At the HSE06 level, Zn₃Ir (I4/mmm) (remark: without LO-TO splitting) shows a top zone-centre optical mode of 205 cm⁻¹.
According to PBEsol, ScNbRu₄ (F4̄3m) (at the lattice parameters of ScNbCo₄) (remark: without LO-TO splitting) has a top zone-centre optical mode of 484 cm⁻¹.
According to SevenNet-0 (machine-learned potential), CaMg₃Zn (I4mm) (remark: without LO-TO splitting) has a top zone-centre optical mode of 240 cm⁻¹.
At the r2SCAN level, Li₂GeO₃ (Cc) (remark: without LO-TO splitting) shows a top zone-centre optical mode of 798 cm⁻¹.
At the r2SCAN+D3(BJ) level, ordered ZrI₀.₅Cl₀.₅Br₂ (Pm) (remark: without LO-TO splitting) shows a top zone-centre optical mode of 293 cm⁻¹.
At the PBEsol level, Sr₂Mg₂PdPtSi₄ (C222) ((100)-plane biaxial strain: +2.25%, cell clamped out of plane) (remark: without LO-TO splitting) shows a top zone-centre optical mode of 363 cm⁻¹.
At the PBEsol level, La₂O₂Te (I4/mmm) (+0.75% [110] uniaxial strain) (remark: without LO-TO splitting) shows a top zone-centre optical mode of 421 cm⁻¹.
According to PBEsol, CV2 (P-3m1) (+5.4% shear strain between [0001] and [1-100]) (remark: without LO-TO splitting) has a top zone-centre optical mode of 716 cm⁻¹.
According to r2SCAN, Si4C3Ge (P-43m) (at 3 GPa) (remark: without LO-TO splitting) has a top zone-centre optical mode of 677 cm⁻¹.
At the PET-MAD-S 1.6+D3(BJ) (machine-learned potential) level, C₄F₁₂P₂ (P1̄) (P = 0.5 GPa) (remark: without LO-TO splitting) shows a top zone-centre optical mode of 1173 cm⁻¹.
At the r2SCAN level, Fr₂CsAuF₆ (Fm3̄m) (remark: without LO-TO splitting) shows a top zone-centre optical mode of 459 cm⁻¹.
According to PBEsol, Ge₅C₃ (Cm) (remark: without LO-TO splitting) has a top zone-centre optical mode of 976 cm⁻¹.